DFT results

At the r²SCAN level, an In atom (bonded to 6 O; 3.65 Å from the defect) at an O vacancy holding two H (charge 0; as two H on metals; the missing O was bonded to 3 In and 1 Zn; nearest metals In at 2.1 Å, In at 2.3 Å, Zn at 2.3 Å, In at 2.4 Å and Zn at 2.9 Å) in amorphous InGaZnO4 (remark: not checked against measurements; a learned potential made the glass; includes a lasting rearrangement of the glass; with the core hole its sign may differ) shows an initial-state ΔBE(In 1s) vs. the In mean in the defect-free film of 0.09 eV and an initial-state ΔBE(In 1s) vs. the same atom without the defect of -0.01 eV.